Task: estimate the r2SCAN+rVV10 result for α-GeSe [#62] (at a temperature of 300 K).
Answer: cubic forces at classical thermal displacements percent of harmonic 18, four phonon percent of heat carrying phonons scattering 12 and tunnelling percent of conductivity 3

Task: estimate the r2SCAN+U result for Cd<sub>2</sub>Mn<sub>3</sub>O<sub>8</sub> [#12] (at a temperature of 300 K).
Answer: cubic forces at classical thermal displacements percent of harmonic 14, four phonon percent of heat carrying phonons scattering 5 and tunnelling percent of conductivity 3

Q: What does r2SCAN meta-GGA give for delafossite AgInO2 [R-3m] (at 300 K)?
A: The cubic forces at classical thermal displacements percent of harmonic is 20, the four phonon percent of heat carrying phonons scattering is 18 and the tunnelling percent of conductivity is 1.

Task: estimate the r2SCAN meta-GGA result for SrLaMgRuO6 [Pc] (at 300 K).
Answer: cubic forces at classical thermal displacements percent of harmonic 14, four phonon percent of heat carrying phonons scattering 7 and tunnelling percent of conductivity 12

Q: What does r2SCAN+rVV10 give for ScCl<sub>3</sub> [#148] (at a temperature of 300 K)?
A: The cubic forces at classical thermal displacements percent of harmonic is 19, the four phonon percent of heat carrying phonons scattering is 15 and the tunnelling percent of conductivity is 6.

Q: What does r2SCAN+U give for MnTiO4 [P21/c] (at 300 K)?
A: The cubic forces at classical thermal displacements percent of harmonic is 14, the four phonon percent of heat carrying phonons scattering is 7 and the tunnelling percent of conductivity is 5.

Task: estimate the r2SCAN+rVV10 result for Au<sub>2</sub>Se [#129] (at a temperature of 300 K).
Answer: cubic forces at classical thermal displacements percent of harmonic 25, four phonon percent of heat carrying phonons scattering 19 and tunnelling percent of conductivity 6

Task: estimate the r2SCAN meta-GGA result for fluorite CaF<sub>2</sub> (at a temperature of 600 K).
Answer: cubic forces at classical thermal displacements percent of harmonic 26, four phonon percent of heat carrying phonons scattering 20 and tunnelling percent of conductivity 11